DFT results

When La2 N3 Si1 in Cmce is calculated with DFT-HSE06 (remark: without scattering by electrons; metallic, and in good metals electrons carry most of the heat; the lattice part leaves out scattering by electrons, so may be too high), the lattice thermal conductivity κa at room temperature (Boltzmann transport, HSE06 hybrid functional) is 2.19 W/m·K, the lattice thermal conductivity along the b axis at room temperature from the Boltzmann transport equation with HSE06 is 1.23 W/m·K, the lattice thermal cond. κ_latt ∥ c (T = 300 K, HSE06, Boltzmann eq.) is 1.18 W/m·K, the HSE06-BTE average κ_lat at room temperature with no isotope scattering is 1.54 W/m·K and the phonon thermal conductivity in the direction of highest conductivity at room temperature from HSE06 Boltzmann transport calculations is 2.19 W/m·K. We ran DFT-HSE06 on cuprite (Cu2O) and found that its lattice thermal conductivity κa at room temperature (Boltzmann transport, HSE06 hybrid functional) is 8.02 W/m·K, its lattice thermal conductivity along the b axis at room temperature from the Boltzmann transport equation with HSE06 is 8.02 W/m·K, its lattice thermal cond. κ_latt ∥ c (T = 300 K, HSE06, Boltzmann eq.) is 8.02 W/m·K, its cutoff MFP giving half of the total lattice thermal conductivity at room temperature by the BTE with the HSE06 hybrid functional is 13.0 nm, its HSE06-BTE average κ_lat at room temperature with no isotope scattering is 8.16 W/m·K and its Γ_4ph/Γ_total of heat-carrying modes (300 K, BTE, HSE06) is 22.9 %. As measured, it has a thermal conductivity of 5.58 W/(m K) (cuprite, 299 K). When rhombohedral YOF in R-3m is calculated with DFT-HSE06, the lattice thermal conductivity κa at room temperature (Boltzmann transport, HSE06 hybrid functional) is 7.05 W/m·K, the lattice thermal conductivity along the b axis at room temperature from the Boltzmann transport equation with HSE06 is 7.05 W/m·K, the lattice thermal cond. κ_latt ∥ c (T = 300 K, HSE06, Boltzmann eq.) is 4.62 W/m·K, the cutoff MFP giving half of the total lattice thermal conductivity at room temperature by the BTE with the HSE06 hybrid functional is 16.9 nm, the HSE06-BTE average κ_lat at room temperature with no isotope scattering is 6.24 W/m·K and the relative weight of four-phonon processes in the scattering of heat-conducting phonons at room temperature with the HSE06 hybrid functional is 6.59 %. When Sm2MgPtO6 in P21/c is calculated with DFT-HSE06, the lattice thermal conductivity κa at room temperature (Boltzmann transport, HSE06 hybrid functional) is 5.41 W/m·K, the lattice thermal conductivity along the b axis at room temperature from the Boltzmann transport equation with HSE06 is 5.78 W/m·K, the lattice thermal cond. κ_latt ∥ c (T = 300 K, HSE06, Boltzmann eq.) is 5.67 W/m·K, the cutoff MFP giving half of the total lattice thermal conductivity at room temperature by the BTE with the HSE06 hybrid functional is 53.4 nm, the HSE06-BTE average κ_lat at room temperature with no isotope scattering is 5.63 W/m·K and the Γ_4ph/Γ_total of heat-carrying modes (300 K, BTE, HSE06) is 7.6 %. We ran DFT-HSE06 on ν-NdBO3 and found that its lattice thermal conductivity κa at room temperature (Boltzmann transport, HSE06 hybrid functional) is 3.70 W/m·K, its lattice thermal conductivity along the b axis at room temperature from the Boltzmann transport equation with HSE06 is 3.61 W/m·K, its lattice thermal cond. κ_latt ∥ c (T = 300 K, HSE06, Boltzmann eq.) is 3.83 W/m·K, its cutoff MFP giving half of the total lattice thermal conductivity at room temperature by the BTE with the HSE06 hybrid functional is 23.4 nm, its HSE06-BTE average κ_lat at room temperature with no isotope scattering is 3.58 W/m·K and its Γ_4ph/Γ_total of heat-carrying modes (300 K, BTE, HSE06) is 7.0 %. When Al1 In2 N3 in Cmc21 is calculated with DFT-HSE06, the lattice thermal conductivity κa at room temperature (Boltzmann transport, HSE06 hybrid functional) is 47.77 W/m·K, the lattice thermal conductivity along the b axis at room temperature from the Boltzmann transport equation with HSE06 is 54.36 W/m·K, the lattice thermal cond. κ_latt ∥ c (T = 300 K, HSE06, Boltzmann eq.) is 56.32 W/m·K, the cutoff MFP giving half of the total lattice thermal conductivity at room temperature by the BTE with the HSE06 hybrid functional is 404.0 nm, the HSE06-BTE average κ_lat at room temperature with no isotope scattering is 53.11 W/m·K and the Γ_4ph/Γ_total of heat-carrying modes (300 K, BTE, HSE06) is 3.6 %. When Ca1 O8 Zn7 in P3m1 is calculated with DFT-HSE06, the lattice thermal conductivity κa at room temperature (Boltzmann transport, HSE06 hybrid functional) is 15.97 W/m·K, the lattice thermal conductivity along the b axis at room temperature from the Boltzmann transport equation with HSE06 is 15.97 W/m·K, the lattice thermal cond. κ_latt ∥ c (T = 300 K, HSE06, Boltzmann eq.) is 16.97 W/m·K, the cutoff MFP giving half of the total lattice thermal conductivity at room temperature by the BTE with the HSE06 hybrid functional is 75.5 nm, the HSE06-BTE average κ_lat at room temperature with no isotope scattering is 17.20 W/m·K and the Γ_4ph/Γ_total of heat-carrying modes (300 K, BTE, HSE06) is 9.0 %. When Na2CuFeO4 in P2/m is calculated with DFT-HSE06 (remark: without scattering by spins), the lattice thermal conductivity κa at room temperature (Boltzmann transport, HSE06 hybrid functional) is 13.57 W/m·K, the lattice thermal conductivity along the b axis at room temperature from the Boltzmann transport equation with HSE06 is 14.85 W/m·K, the lattice thermal cond. κ_latt ∥ c (T = 300 K, HSE06, Boltzmann eq.) is 7.64 W/m·K, the HSE06-BTE average κ_lat at room temperature with no isotope scattering is 11.83 W/m·K and the phonon thermal conductivity in the direction of highest conductivity at room temperature from HSE06 Boltzmann transport calculations is 14.85 W/m·K. We ran DFT-HSE06 on Ca1 Hf1 N2 in R-3m and found that its lattice thermal conductivity κa at room temperature (Boltzmann transport, HSE06 hybrid functional) is 17.64 W/m·K, its lattice thermal conductivity along the b axis at room temperature from the Boltzmann transport equation with HSE06 is 17.64 W/m·K, its lattice thermal cond. κ_latt ∥ c (T = 300 K, HSE06, Boltzmann eq.) is 10.45 W/m·K, its cutoff MFP giving half of the total lattice thermal conductivity at room temperature by the BTE with the HSE06 hybrid functional is 29.8 nm, its HSE06-BTE average κ_lat at room temperature with no isotope scattering is 15.58 W/m·K and its Γ_4ph/Γ_total of heat-carrying modes (300 K, BTE, HSE06) is 7.6 %. When MnGeO3 in C2/c is calculated with DFT-HSE06 (remark: without scattering by spins), the lattice thermal conductivity κa at room temperature (Boltzmann transport, HSE06 hybrid functional) is 3.71 W/m·K, the lattice thermal conductivity along the b axis at room temperature from the Boltzmann transport equation with HSE06 is 3.47 W/m·K, the lattice thermal cond. κ_latt ∥ c (T = 300 K, HSE06, Boltzmann eq.) is 5.36 W/m·K, the HSE06-BTE average κ_lat at room temperature with no isotope scattering is 4.39 W/m·K and the phonon thermal conductivity in the direction of highest conductivity at room temperature from HSE06 Boltzmann transport calculations is 6.42 W/m·K. When zinc blende CdS in F-43m is calculated with DFT-HSE06, the lattice thermal conductivity κa at room temperature (Boltzmann transport, HSE06 hybrid functional) is 18.83 W/m·K, the lattice thermal conductivity along the b axis at room temperature from the Boltzmann transport equation with HSE06 is 18.83 W/m·K, the lattice thermal cond. κ_latt ∥ c (T = 300 K, HSE06, Boltzmann eq.) is 18.83 W/m·K, the cutoff MFP giving half of the total lattice thermal conductivity at room temperature by the BTE with the HSE06 hybrid functional is 226.5 nm, the HSE06-BTE average κ_lat at room temperature with no isotope scattering is 19.88 W/m·K and the Γ_4ph/Γ_total of heat-carrying modes (300 K, BTE, HSE06) is 29.5 %. Experiment gives CdS (greenockite, P63mc) a thermal conductivity of 14 W/(m K) (in the basal plane). Experiment gives CdS (phase not stated) a thermal conductivity of 0.2 W/(cm K) (along c, 300 K, lattice part). We ran DFT-HSE06 on normal spinel MgAl2O4 and found that its lattice thermal conductivity κa at room temperature (Boltzmann transport, HSE06 hybrid functional) is 36.10 W/m·K, its lattice thermal conductivity along the b axis at room temperature from the Boltzmann transport equation with HSE06 is 36.10 W/m·K, its lattice thermal cond. κ_latt ∥ c (T = 300 K, HSE06, Boltzmann eq.) is 36.10 W/m·K, its cutoff MFP giving half of the total lattice thermal conductivity at room temperature by the BTE with the HSE06 hybrid functional is 88.9 nm, its HSE06-BTE average κ_lat at room temperature with no isotope scattering is 36.67 W/m·K and its Γ_4ph/Γ_total of heat-carrying modes (300 K, BTE, HSE06) is 2.5 %. When it is measured, the thermal conductivity is 15 W/(m K) (ceramic) and the thermal conductivity is 14.6 W/(m K) (spinel, 298 K). We ran DFT-HSE06 on orthorhombic Ta3N5 and found that its lattice thermal conductivity κa at room temperature (Boltzmann transport, HSE06 hybrid functional) is 17.88 W/m·K, its lattice thermal conductivity along the b axis at room temperature from the Boltzmann transport equation with HSE06 is 11.68 W/m·K, its lattice thermal cond. κ_latt ∥ c (T = 300 K, HSE06, Boltzmann eq.) is 14.81 W/m·K, its cutoff MFP giving half of the total lattice thermal conductivity at room temperature by the BTE with the HSE06 hybrid functional is 79.3 nm, its HSE06-BTE average κ_lat at room temperature with no isotope scattering is 14.79 W/m·K and its Γ_4ph/Γ_total of heat-carrying modes (300 K, BTE, HSE06) is 5.0 %. When ordered ZnTe0.75S0.25 in P-43m is calculated with DFT-HSE06, the lattice thermal conductivity κa at room temperature (Boltzmann transport, HSE06 hybrid functional) is 10.11 W/m·K, the lattice thermal conductivity along the b axis at room temperature from the Boltzmann transport equation with HSE06 is 10.11 W/m·K, the lattice thermal cond. κ_latt ∥ c (T = 300 K, HSE06, Boltzmann eq.) is 10.11 W/m·K, the cutoff MFP giving half of the total lattice thermal conductivity at room temperature by the BTE with the HSE06 hybrid functional is 151.7 nm, the HSE06-BTE average κ_lat at room temperature with no isotope scattering is 10.46 W/m·K and the Γ_4ph/Γ_total of heat-carrying modes (300 K, BTE, HSE06) is 15.7 %. We ran DFT-HSE06 on Mg2 O3 V1 in P-3m1 (remark: without scattering by spins) and found that its lattice thermal conductivity κa at room temperature (Boltzmann transport, HSE06 hybrid functional) is 32.11 W/m·K, its lattice thermal conductivity along the b axis at room temperature from the Boltzmann transport equation with HSE06 is 32.11 W/m·K, its lattice thermal cond. κ_latt ∥ c (T = 300 K, HSE06, Boltzmann eq.) is 23.77 W/m·K, its HSE06-BTE average κ_lat at room temperature with no isotope scattering is 31.34 W/m·K and its phonon thermal conductivity in the direction of highest conductivity at room temperature from HSE06 Boltzmann transport calculations is 32.11 W/m·K. We ran DFT-HSE06 on O3-type NaCrS2 (remark: without scattering by spins) and found that its lattice thermal conductivity κa at room temperature (Boltzmann transport, HSE06 hybrid functional) is 11.64 W/m·K, its lattice thermal conductivity along the b axis at room temperature from the Boltzmann transport equation with HSE06 is 11.64 W/m·K, its lattice thermal cond. κ_latt ∥ c (T = 300 K, HSE06, Boltzmann eq.) is 3.53 W/m·K, its HSE06-BTE average κ_lat at room temperature with no isotope scattering is 9.02 W/m·K and its phonon thermal conductivity in the direction of highest conductivity at room temperature from HSE06 Boltzmann transport calculations is 11.64 W/m·K. When ordered MgSe0.5S0.5 in P-4m2 is calculated with DFT-HSE06, the lattice thermal conductivity κa at room temperature (Boltzmann transport, HSE06 hybrid functional) is 21.17 W/m·K, the lattice thermal conductivity along the b axis at room temperature from the Boltzmann transport equation with HSE06 is 21.17 W/m·K, the lattice thermal cond. κ_latt ∥ c (T = 300 K, HSE06, Boltzmann eq.) is 16.54 W/m·K, the cutoff MFP giving half of the total lattice thermal conductivity at room temperature by the BTE with the HSE06 hybrid functional is 98.1 nm, the HSE06-BTE average κ_lat at room temperature with no isotope scattering is 20.94 W/m·K and the Γ_4ph/Γ_total of heat-carrying modes (300 K, BTE, HSE06) is 10.5 %. We ran DFT-HSE06 on CrVO4-type VPO4 in Cmcm (remark: without scattering by spins) and found that its lattice thermal conductivity κa at room temperature (Boltzmann transport, HSE06 hybrid functional) is 25.31 W/m·K, its lattice thermal conductivity along the b axis at room temperature from the Boltzmann transport equation with HSE06 is 19.58 W/m·K, its lattice thermal cond. κ_latt ∥ c (T = 300 K, HSE06, Boltzmann eq.) is 18.94 W/m·K, its HSE06-BTE average κ_lat at room temperature with no isotope scattering is 21.30 W/m·K and its phonon thermal conductivity in the direction of highest conductivity at room temperature from HSE06 Boltzmann transport calculations is 25.31 W/m·K. When Sc6MoO12 in R-3 is calculated with DFT-HSE06, the lattice thermal conductivity κa at room temperature (Boltzmann transport, HSE06 hybrid functional) is 3.87 W/m·K, the lattice thermal conductivity along the b axis at room temperature from the Boltzmann transport equation with HSE06 is 3.87 W/m·K, the lattice thermal cond. κ_latt ∥ c (T = 300 K, HSE06, Boltzmann eq.) is 5.45 W/m·K, the cutoff MFP giving half of the total lattice thermal conductivity at room temperature by the BTE with the HSE06 hybrid functional is 34.5 nm, the HSE06-BTE average κ_lat at room temperature with no isotope scattering is 4.40 W/m·K and the Γ_4ph/Γ_total of heat-carrying modes (300 K, BTE, HSE06) is 10.3 %. When O6 V1 Y3 in R-3 is calculated with DFT-HSE06 (remark: without scattering by spins), the lattice thermal conductivity κa at room temperature (Boltzmann transport, HSE06 hybrid functional) is 8.88 W/m·K, the lattice thermal conductivity along the b axis at room temperature from the Boltzmann transport equation with HSE06 is 8.88 W/m·K, the lattice thermal cond. κ_latt ∥ c (T = 300 K, HSE06, Boltzmann eq.) is 8.06 W/m·K, the HSE06-BTE average κ_lat at room temperature with no isotope scattering is 8.61 W/m·K and the phonon thermal conductivity in the direction of highest conductivity at room temperature from HSE06 Boltzmann transport calculations is 8.88 W/m·K. When Sr6SnO8 in Fm-3m is calculated with DFT-HSE06, the lattice thermal conductivity κa at room temperature (Boltzmann transport, HSE06 hybrid functional) is 5.04 W/m·K, the lattice thermal conductivity along the b axis at room temperature from the Boltzmann transport equation with HSE06 is 5.04 W/m·K, the lattice thermal cond. κ_latt ∥ c (T = 300 K, HSE06, Boltzmann eq.) is 5.04 W/m·K, the cutoff MFP giving half of the total lattice thermal conductivity at room temperature by the BTE with the HSE06 hybrid functional is 44.7 nm, the HSE06-BTE average κ_lat at room temperature with no isotope scattering is 5.05 W/m·K and the Γ_4ph/Γ_total of heat-carrying modes (300 K, BTE, HSE06) is 5.4 %. We ran DFT-HSE06 on chalcopyrite LiInTe2 and found that its lattice thermal conductivity κa at room temperature (Boltzmann transport, HSE06 hybrid functional) is 4.95 W/m·K, its lattice thermal conductivity along the b axis at room temperature from the Boltzmann transport equation with HSE06 is 4.95 W/m·K, its lattice thermal cond. κ_latt ∥ c (T = 300 K, HSE06, Boltzmann eq.) is 7.01 W/m·K, its cutoff MFP giving half of the total lattice thermal conductivity at room temperature by the BTE with the HSE06 hybrid functional is 150.6 nm, its HSE06-BTE average κ_lat at room temperature with no isotope scattering is 5.75 W/m·K and its Γ_4ph/Γ_total of heat-carrying modes (300 K, BTE, HSE06) is 22.1 %. We ran DFT-HSE06 on ZnSc2O4 spinel and found that its lattice thermal conductivity κa at room temperature (Boltzmann transport, HSE06 hybrid functional) is 15.17 W/m·K, its lattice thermal conductivity along the b axis at room temperature from the Boltzmann transport equation with HSE06 is 15.17 W/m·K, its lattice thermal cond. κ_latt ∥ c (T = 300 K, HSE06, Boltzmann eq.) is 15.17 W/m·K, its cutoff MFP giving half of the total lattice thermal conductivity at room temperature by the BTE with the HSE06 hybrid functional is 82.6 nm, its HSE06-BTE average κ_lat at room temperature with no isotope scattering is 15.33 W/m·K and its Γ_4ph/Γ_total of heat-carrying modes (300 K, BTE, HSE06) is 5.3 %. When Ag2 Cd1 Sn1 Te4 in I-42m is calculated with DFT-HSE06, the lattice thermal conductivity κa at room temperature (Boltzmann transport, HSE06 hybrid functional) is 1.80 W/m·K, the lattice thermal conductivity along the b axis at room temperature from the Boltzmann transport equation with HSE06 is 1.80 W/m·K, the lattice thermal cond. κ_latt ∥ c (T = 300 K, HSE06, Boltzmann eq.) is 1.46 W/m·K, the cutoff MFP giving half of the total lattice thermal conductivity at room temperature by the BTE with the HSE06 hybrid functional is 94.4 nm, the HSE06-BTE average κ_lat at room temperature with no isotope scattering is 1.69 W/m·K and the Γ_4ph/Γ_total of heat-carrying modes (300 K, BTE, HSE06) is 27.1 %. We ran DFT-HSE06 on Ca1 O7 V3 in Pnma (remark: without scattering by spins) and found that its lattice thermal conductivity κa at room temperature (Boltzmann transport, HSE06 hybrid functional) is 2.13 W/m·K, its lattice thermal conductivity along the b axis at room temperature from the Boltzmann transport equation with HSE06 is 6.60 W/m·K, its lattice thermal cond. κ_latt ∥ c (T = 300 K, HSE06, Boltzmann eq.) is 6.18 W/m·K, its HSE06-BTE average κ_lat at room temperature with no isotope scattering is 5.03 W/m·K and its phonon thermal conductivity in the direction of highest conductivity at room temperature from HSE06 Boltzmann transport calculations is 6.60 W/m·K. We ran DFT-HSE06 on Zn4Se3S in R3m and found that its lattice thermal conductivity κa at room temperature (Boltzmann transport, HSE06 hybrid functional) is 15.49 W/m·K, its lattice thermal conductivity along the b axis at room temperature from the Boltzmann transport equation with HSE06 is 15.49 W/m·K, its lattice thermal cond. κ_latt ∥ c (T = 300 K, HSE06, Boltzmann eq.) is 13.64 W/m·K, its cutoff MFP giving half of the total lattice thermal conductivity at room temperature by the BTE with the HSE06 hybrid functional is 187.9 nm, its HSE06-BTE average κ_lat at room temperature with no isotope scattering is 15.51 W/m·K and its Γ_4ph/Γ_total of heat-carrying modes (300 K, BTE, HSE06) is 13.0 %. We ran DFT-HSE06 on Ga1 O3 Pr1 in R-3c and found that its lattice thermal conductivity κa at room temperature (Boltzmann transport, HSE06 hybrid functional) is 2.82 W/m·K, its lattice thermal conductivity along the b axis at room temperature from the Boltzmann transport equation with HSE06 is 2.82 W/m·K, its lattice thermal cond. κ_latt ∥ c (T = 300 K, HSE06, Boltzmann eq.) is 2.90 W/m·K, its cutoff MFP giving half of the total lattice thermal conductivity at room temperature by the BTE with the HSE06 hybrid functional is 1.9 nm, its HSE06-BTE average κ_lat at room temperature with no isotope scattering is 2.86 W/m·K and its Γ_4ph/Γ_total of heat-carrying modes (300 K, BTE, HSE06) is 20.9 %. We ran DFT-HSE06 on LaWBO6 in P21 and found that its lattice thermal conductivity κa at room temperature (Boltzmann transport, HSE06 hybrid functional) is 1.74 W/m·K, its lattice thermal conductivity along the b axis at room temperature from the Boltzmann transport equation with HSE06 is 4.16 W/m·K, its lattice thermal cond. κ_latt ∥ c (T = 300 K, HSE06, Boltzmann eq.) is 1.45 W/m·K, its cutoff MFP giving half of the total lattice thermal conductivity at room temperature by the BTE with the HSE06 hybrid functional is 3.8 nm, its HSE06-BTE average κ_lat at room temperature with no isotope scattering is 2.50 W/m·K and its Γ_4ph/Γ_total of heat-carrying modes (300 K, BTE, HSE06) is 10.1 %. We ran DFT-HSE06 on Ac2Be2O5 in C2/c and found that its lattice thermal conductivity κa at room temperature (Boltzmann transport, HSE06 hybrid functional) is 2.90 W/m·K, its lattice thermal conductivity along the b axis at room temperature from the Boltzmann transport equation with HSE06 is 2.47 W/m·K, its lattice thermal cond. κ_latt ∥ c (T = 300 K, HSE06, Boltzmann eq.) is 2.70 W/m·K, its cutoff MFP giving half of the total lattice thermal conductivity at room temperature by the BTE with the HSE06 hybrid functional is 3.8 nm, its HSE06-BTE average κ_lat at room temperature with no isotope scattering is 2.69 W/m·K and its Γ_4ph/Γ_total of heat-carrying modes (300 K, BTE, HSE06) is 15.4 %. We ran DFT-HSE06 on Cd2 Ge1 O4 in Imma and found that its lattice thermal conductivity κa at room temperature (Boltzmann transport, HSE06 hybrid functional) is 5.30 W/m·K, its lattice thermal conductivity along the b axis at room temperature from the Boltzmann transport equation with HSE06 is 5.87 W/m·K, its lattice thermal cond. κ_latt ∥ c (T = 300 K, HSE06, Boltzmann eq.) is 6.51 W/m·K, its cutoff MFP giving half of the total lattice thermal conductivity at room temperature by the BTE with the HSE06 hybrid functional is 54.4 nm, its HSE06-BTE average κ_lat at room temperature with no isotope scattering is 5.95 W/m·K and its Γ_4ph/Γ_total of heat-carrying modes (300 K, BTE, HSE06) is 6.0 %. When Ge1 S2 in I-42d is calculated with DFT-HSE06, the lattice thermal conductivity κa at room temperature (Boltzmann transport, HSE06 hybrid functional) is 7.21 W/m·K, the lattice thermal conductivity along the b axis at room temperature from the Boltzmann transport equation with HSE06 is 7.21 W/m·K, the lattice thermal cond. κ_latt ∥ c (T = 300 K, HSE06, Boltzmann eq.) is 8.94 W/m·K, the cutoff MFP giving half of the total lattice thermal conductivity at room temperature by the BTE with the HSE06 hybrid functional is 40.9 nm, the HSE06-BTE average κ_lat at room temperature with no isotope scattering is 8.00 W/m·K and the Γ_4ph/Γ_total of heat-carrying modes (300 K, BTE, HSE06) is 17.6 %. We ran DFT-HSE06 on Ba1 Gd2 S4 in Pnma (remark: without scattering by spins) and found that its lattice thermal conductivity κa at room temperature (Boltzmann transport, HSE06 hybrid functional) is 1.74 W/m·K, its lattice thermal conductivity along the b axis at room temperature from the Boltzmann transport equation with HSE06 is 4.03 W/m·K, its lattice thermal cond. κ_latt ∥ c (T = 300 K, HSE06, Boltzmann eq.) is 2.10 W/m·K, its HSE06-BTE average κ_lat at room temperature with no isotope scattering is 2.64 W/m·K and its phonon thermal conductivity in the direction of highest conductivity at room temperature from HSE06 Boltzmann transport calculations is 4.03 W/m·K.